Computed values

With r²SCAN+U, we obtain for orthorhombic Sr4MnTiO8 (space group No. 65) a shear modulus μ of 84 GPa and a Young's modulus of 210 GPa.
With r2SCAN, we obtain for Ni5Zn2Sn (space group Cmmm) a K_0 of 171 GPa.
With r²SCAN+rVV10, we obtain for monoclinic Cs2HfCl4F2 (space group No. 12) a magnetization M of 0.00 μB per atom.
With r2SCAN, we obtain for cubic Ti3AlN (space group No. 221) a formation energy of -1.04 eV per atom.
With Boltzmann equation in r²SCAN, we obtain for tetragonal Ca3Ga2Sn2SiO12 (space group No. 142) a relative coherence contribution to the lattice thermal conductivity at 300 K (BTE, r2SCAN) of 12.04 %, a lattice thermal conductivity anisotropy ratio κ_max/κ_min at 300 K (BTE, r2SCAN) of 1.32, a κ_lat along the lowest-conductivity axis (T = 300 K, BTE, r²SCAN) of 5.43 W/mK, a mean relative phonon linewidth at 300 K (BTE, r2SCAN) of 1.23 % and an average lattice thermal conductivity at 300 K (r2SCAN) of 6.02 W/mK.
Calculations on cubic CuCr2Te4 (space group No. 227) with r2SCAN yield a calculated E_g of 0.00 eV.
Calculations on trigonal NaGeSbTe3 (space group No. 156) with r²SCAN+rVV10 yield a volume of 29.7 Å3/atom.
Calculations on 2H-tin disulfide with PBEsol, with the gap widened to HSE06's yield a high-frequency dielectric constant with the band gap corrected to the HSE06 value of 7.1 and a static permittivity ε_s (HSE06-corrected band gap) of 13.7.
With r2SCAN, we obtain for a (103)-oriented tetragonal LaYMn4Si4 surface (space group No. 123) a workfunction of 3.74 eV.
With G₀W₀@r²SCAN, we obtain for monoclinic InAl3N4 (space group No. 8) a fast impact-ionisation onset E_onset (electrons, G0W0) of 10.4 eV, a calculated G0W0 quasiparticle gap used in the ionisation rate calculation of 4.01 eV, a hole energy at the onset of rapid impact ionization from G₀W₀ of 11.8 eV and a G0W0 electron lifetime at 15 eV above the CBM of 1.44 fs.
Calculations on strontium hexaaluminate (SrAl12O19) with r²SCAN+rVV10 yield a shear modulus μ of 134 GPa and a Young's modulus of 335 GPa.
Calculations on Cu5Sn2 (space group Cmcm) with r2SCAN yield a ratio of the two largest principal plasma energies (smaller/larger) of 0.99, a solar absorptance α_s (flat surface) of 20 %, a visible light transmission (VLT) at 200 nm film thickness of 0.00 %, a plasmonic figure of merit −ε′/ε″ at 555 nm of 0.81, a reflectivity at 555 nm of 65 % and a reflectance contrast between polarisations at 555 nm of 10 points.
With rev-vdW-DF2, we obtain for Cs3ReO4 (space group I-42m) a crystal density of 5.71 g/cm3 and an energy relative to competing phases of -20 meV/atom.
With Boltzmann equation in the hybrid HSE06, with In's mass set to 24.3, we obtain for indium vanadate-III (temperature: 300, grain: 20, mass of: In, mass: 24.3) an off-diagonal share of the phonon thermal conductivity at 300 K in an HSE06 BTE calculation with the mass of one atomic species changed of 2.46 %, a 4ph share of the total scattering rate of heat-carrying phonons at 300 K (HSE06 phonon BTE, mass substitution on one element) of 7.2 %, a 50% heat accumulation mean free path Λ_50 at 300 K from the Boltzmann transport equation (HSE06, mass substitution on one element) of 39.4 nm, a κ_L along a at 300 K (HSE06 BTE, one element's mass changed) of 18.60 W/mK, a κ_L along b at 300 K (BTE, HSE06, one element's mass modified) of 13.36 W/mK and a κ_ph parallel to c at 300 K from the Peierls–Boltzmann equation at the HSE06 level, with one element assigned a different mass of 13.16 W/mK.
With r2SCAN, we obtain for monoclinic La2Pt3Si (space group No. 11) a formation energy of -1.20 eV per atom.
Calculations on orthorhombic Ca2Ni7P4 (space group No. 31) with r2SCAN yield a formation energy of -0.79 eV per atom.